WRuO4 in P-421m, neutral W vacancy, 24-atom cell, from the pure elements
functional: vdW-DF2
remark: doubtful: it includes the strain energy of another functional's geometry
defect formation enthalpy ΔHf: 4.8 eV

tetragonal GeHf₂O₈Si in I-4m2, no. 119, neutral oxygen monovacancy (VO) (next to 1 Ge), 36-atom cell, from the pure elements
functional: GGA-PBE
remark: doubtful: it includes the strain energy of another functional's geometry
defect formation enthalpy ΔHf: 3.2 eV

tetragonal B₂La₃N₃Ni₂ in I4/mmm, no. 139
functional: GGA-PBE
average DOS within approximately ±0.2 eV of the Fermi level: 0.373 states/eV per atom

tetragonal FeNi₆Pt in P4/mmm, no. 123, neutral iron on the nickel site (FeNi) (next to 8 Ni and 4 Pt), 32-atom cell, from the pure elements
functional: PET-OMat-S (machine-learned potential)
defect formation enthalpy ΔHf: -0.2 eV

PdRh, (110)-cut slab, about 8 Å thick ({100} on the underlying cubic axes), with Ag for the outermost Pd
functional: GGA-PBE
average DOS within approximately ±0.2 eV of the Fermi level: 1.680 states/eV per atom

Mo₂NbSe₈Ta, nanosheet
functional: GGA-PBE
remark: doubtful
average DOS within approximately ±0.4 eV of the Fermi level: 0.527 states/eV per atom

Ti, (10-10) film, about 13 Å thick, with Nb for the outermost Ti
functional: LDA
average DOS within approximately ±0.2 eV of the Fermi level: 1.411 states/eV per atom

trigonal Cd₃SeTe₂ in P3m1, no. 156, (11-20) surface plane, 6.7 Å film
functional: GGA-PBE
remark: doubtful: it includes the strain energy of another functional's geometry
γ_surf: 0.2 J/m2

rhombohedral Au₂In₃Sn in R3m, no. 160, (11-20) surface plane, 7.0 Å film
functional: GGA-PBE
WF: 4.1 eV

monoclinic GaInP₂ in Cm, no. 8
functional: GGA-PBEsol
formation enthalpy: -0.2 eV atom⁻¹

tetragonal HfO₆Sr₂Zr in P4/mmm, no. 123
functional: GGA-PBEsol
C44: 78.82 GPa
ω_max(Γ) of the simulation cell: 834.3 1/cm

orthorhombic In₂N₅Sc₃ in Immm, no. 71, (010) surface plane, 6.8 Å film
functional: rev-vdW-DF2
electron affinity χ: 3.0 eV